Simulation summary

With r2SCAN on HSE06 geometries, we obtain for O-site F (FO) in hexagonal lanthanum oxide (charge 0, spin 1/2, on the O site with 6 La at a mean 2.73 Å, about C3v symmetry, nucleus: La with 7 O at 2.35 to 2.73 Å, 3.88 Å from the atom with the most spin, mean of 3 alike) (remark: hardly checked against measurements for such a metal; this charge is never the stable one; the defect's images may have set the spin's place; the orbital term is left out, and may be large; the isotropic part lacks core polarization) an isotropic HFCC for lanthanum-139 of 1.62 MHz and a b(¹³⁹La) (A∥ = a_iso + 2b) of -0.07 MHz.

With r2SCAN on HSE06 geometries, we obtain for Hf-site La (LaHf) in monoclinic hafnium oxide (charge +1, spin 1, about C1 symmetry, nucleus: La with 7 O at 2.31 to 2.42 Å, part of the defect, 2.34 Å from the atom with the most spin) (remark: a lower, rearranged state exists; the isotropic part lacks core polarization) an isotropic HFCC for lanthanum-139 of 107 MHz and a b(¹³⁹La) (A∥ = a_iso + 2b) of -19.4 MHz.